rev-vdW-DF2 predicts that the band of the antisymmetric N-H stretch of NH2 bonded to Si (the lower in wavenumber of 2 such; one mode per cell) at the reacting site after the step N-H* + MoO2Cl2 → N-MoO2Cl* + HCl on Si(100)-(2×1), with one NH2 and one H on each dimer, and every NH2 on the same side of the row (1.2 nm² cell) (remark: the product may have lower forms) has a harmonic frequency of 3432 cm⁻¹.
DFT (r2SCAN) predicts that an interstitial H atom complexed with a vacant Si site in beta-Si3N4 (P63/m) (charge -3, Cs symmetry, local vibrational mode: the 2nd highest of 2 found about its light atoms, a bend or wag of H across its bond to N) has a harmonic vibrational frequency of 1209 cm⁻¹ and a harmonic LVM frequency for ¹⁵N instead of ¹⁴N at one nitrogen located 1.03 Å from the defect hydrogen of 1195 cm⁻¹.
DFT-PBEsol predicts that the band of the bend of SiH bonded to two Ge and Si (2 modes per cell) at the reacting site before the step Si-H* + MoO2Cl2 → Si-MoO2Cl* + HCl on Si0.5Ge0.5(100)-(2×1) at 1 ML H coverage (one H on each dimer atom) (cell area 1.2 nm²) (remark: one random arrangement of the alloy) has a harmonic freq. (intensity-weighted avg.) of 577 cm⁻¹.
ωB97X-D3(BJ) gives gaseous MoI3⁻ (quintet, anion of: molybdenum triiodide) a harmonic frequency ω_1 (of 6 modes, lowest first) of 24 cm⁻¹, a harmonic frequency ω_2 (of 6 modes, lowest first) of 42 cm⁻¹, a harmonic frequency ω_3 (of 6 modes, lowest first) of 57 cm⁻¹, a harmonic frequency ω_4 (of 6 modes, lowest first) of 142 cm⁻¹, a harmonic frequency ω_5 (of 6 modes, lowest first) of 233 cm⁻¹ and a harmonic frequency ω_6 (of 6 modes, lowest first) of 240 cm⁻¹.